Simulation summary

## tetragonal Al2Ni2Y (1 0 0) surface (I4/mmm, #139), 6.0 Å thin film
DFT-LDA results
work function: 4.0 eV

## tetragonal Ti2ZrScP2 (1 0 0) surface (I4mm, #107), 3.7 Å thin film
DFT (PBEsol) results
work function: 3.6 eV

## trigonal Ga2Ni2ScLa (10-10) surface (P-3m1, #164), 7.4 Å thin film
HSE06 hybrid DFT results
remark: doubtful: the cells may differ in a second way, such as a distortion that only some of them made, so their differences needn't come from the stated change
work function: 3.1 eV

## Sc2SnN, (11-20) film, about 10 Å thick (on the ordered crystal's own axes)
DFT (PBEsol) results
work function: 3.1 eV

## monoclinic Sn4Pt3 (0 0 1) surface (C2/m, #12), 5.4 Å thin film
r2SCAN+SOC results
work function: 4.6 eV

## orthorhombic AgCa2N (0 0 1) surface (Cmcm, #63), 7.3 Å thin film
r2SCAN meta-GGA results
work function: 2.6 eV

## monoclinic Pt4La3Ge2 (1 1 0) surface (C2/m, #12), 8.0 Å thin film
r2SCAN meta-GGA results
work function: 3.3 eV

## CoNi2Se4 (C2/m), (010) surface, 5.4 Å film
HSE06 hybrid DFT results
work function: 5.3 eV

## YSc2ZrSb2 (I4mm), (100) surface, 6.2 Å film
DFT-LDA results
work function: 3.6 eV

## CoIr, (010) surface slab, thickness ≈ 8 Å, indexed as {0001} in the underlying hexagonal cell, Pt substituted for the outermost Co
BEEF-vdW results
work function: 5.7 eV

## Ni3InAl2 (P4/mmm), (110) surface, 4.1 Å film
r2SCAN+rVV10 results
work function: 4.7 eV

## hexagonal Al3Co2RhHf3 (10-10) surface (P-62m, #189), 17.8 Å thin film
HSE06 hybrid DFT results
work function: 4.0 eV

## orthorhombic PdSr2Ba3 (0 1 0) surface (Immm, #71), 9.3 Å thin film
r2SCAN+SOC results
work function: 2.4 eV

## CaZrIr2 (P4/mmm), (110) surface, 9.1 Å film
DFT-LDA results
work function: 3.5 eV

## tetragonal Cu5ScY4 (1 1 0) surface (P4/mmm, #123), 4.8 Å thin film
HSE06 hybrid DFT results
work function: 3.3 eV

## SnPd2La2, (100) surface slab, thickness: approx. 12 Å, indexing: ordered cell, substitution: Y for outermost La
DFT (PBEsol) results
work function: 3.3 eV

## InLa, (110) surface slab, around 14 angstroms thick, outermost indium swapped out for cadmium
AM05 results
work function: 2.4 eV

## Sr2Cu (I4/mmm), (100) surface, 9.5 Å film
mBEEF results
work function: 3.0 eV

## rhombohedral Al5P2As2Sb (11-20) surface (R3m, #160), 6.0 Å thin film
DFT (PBEsol) results
remark: doubtful
work function: 5.1 eV

## TaMoO4 (Cmmm), (100) surface, 10.4 Å film
BEEF-vdW results
work function: 4.5 eV

## orthorhombic Bi2NbCaO8 (1 0 0) surface (Cmmm, #65), 10.4 Å thin film
DFT (PBEsol) results
work function: 6.8 eV

## HfPdAs (P-62m), (10-10) surface, 17.2 Å film
rev-vdW-DF2 results
work function: 4.0 eV

## cubic InCo4S8 (0 0 1) surface (F-43m, #216), 4.8 Å thin film
DFT (PBEsol) results
work function: 5.3 eV

## monoclinic Ca2Sr3Ba4 (1 1 0) surface (C2/m, #12), 12.5 Å thin film
vdW-DF3-opt2 results
work function: 2.7 eV

## RuNi4Al5 (C2/m), (100) surface, 5.9 Å film
HSE06 hybrid DFT results
work function: 4.3 eV

## tetragonal Zn5TiZr4 (1 1 0) surface (P4/mmm, #123), 4.6 Å thin film
DFT (PBEsol) results
work function: 4.2 eV

## TaRu3, (0001) film, about 9 Å thick, with Al for the outermost Ru
v2-sregTM results
work function: 4.4 eV

## monoclinic Au4GeBi2 (0 1 0) surface (P21/m, #11), 9.2 Å thin film
HSE06 hybrid DFT results
work function: 4.6 eV

## BaLa2O2 (I4/mmm), (101) surface, 4.1 Å film
vdW-DF3-opt1 results
work function: 2.4 eV

## IrSr2, (110) surface slab, around 8 angstroms thick, outermost iridium swapped out for platinum
rev-vdW-DF2 results
work function: 3.0 eV

## WMo2Si6 (Fmmm), (001) surface, 13.6 Å film
r2SCAN meta-GGA results
work function: 4.1 eV

## rhombohedral GaRh2Sc4 (0001) surface (R-3m, #166), 7.3 Å thin film
HSE06 hybrid DFT results
work function: 2.9 eV